{"formula": "hexagonal KPtH3", "sg": "P63/mmc", "case": "on the lattice of KPdH3", "xc": "GGA-PBEsol", "mean NN distance [angstrom]": 2.015, "avg. NN distance at the Pt site (6 neighbors) [angstrom]": 1.806}
{"formula": "orthorhombic Hf2PdO", "sg": "Cmcm", "xc": "r²SCAN", "volume [Å^3/atom]": 15.0}
{"formula": "monoclinic PdCu2", "sg": "C2/m", "case": "at 16 GPa", "xc": "r²SCAN", "density of states within about 0.2 eV of the Fermi energy [states/eV per atom]": 0.309}
{"formula": "ZrS", "sg": "P4/nmm", "xc": "GGA-PBEsol", "computed band-gap energy [eV]": 0.00, "experimental value": "ZrS (NaCl type, Fm-3m): band gap = 0 eV (a metal, no gap)"}